Calculated properties

Task: estimate the DFT-PBEsol result for a (0 1 0)-oriented surface of Ga$_{5}$Ge (Cmmm, orthorhombic) (11.9 Å film) (remark: doubtful).
Answer: DOS within ~0.2 eV of E$_{F}$ 0.405 states/eV per atom

Q: What does DFT (LDA) give for a (1 1 0)-oriented surface of InPd$_{2}$Zn (Fm$\bar{3}$m, cubic) (11.1 Å film) (remark: doubtful)?
A: The DOS within ~0.2 eV of E$_{F}$ is 0.401 states/eV per atom.

Q: What does DFT-r2SCAN give for a (10-10) film of Bi$_{2}$La$_{3}$Se (about 12 Å thick (on the ordered crystal's own axes))?
A: The DOS within ~0.2 eV of E$_{F}$ is 0.667 states/eV per atom.

Q: What does DFT-HSE06 give for a (1 0 0)-oriented surface of NbTa$_{3}$V (C2/m, monoclinic) (13.2 Å film)?
A: The DOS within ~0.2 eV of E$_{F}$ is 1.060 states/eV per atom.

Q: What does DFT-HSE06 give for a (0 1 0)-oriented surface of GeInLa$_{2}$ (Amm2, orthorhombic) (4.6 Å film) (remark: doubtful)?
A: The DOS within ~0.2 eV of E$_{F}$ is 0.854 states/eV per atom.

Task: estimate the DFT-PBEsol result for the (100) surface of CaNiSiGe2 (I4mm) (4.2 Å film).
Answer: DOS within ~0.2 eV of E$_{F}$ 0.657 states/eV per atom

Task: estimate the DFT-HSE06 result for a (1 0 0)-oriented surface of Fe$_{2}$NiPd (I4/mmm, tetragonal) (3.6 Å film).
Answer: DOS within ~0.2 eV of E$_{F}$ 0.328 states/eV per atom, spin polarisation in the vicinity of the Fermi level -19.63 % and highest spin magnetic moment among all atomic sites 3.405 μB

Task: estimate the DFT-r2SCAN result for a (0 1 0)-oriented surface of MgPPd$_{3}$ (P2$_{1}$/m, monoclinic) (3.9 Å film).
Answer: DOS within ~0.2 eV of E$_{F}$ 0.396 states/eV per atom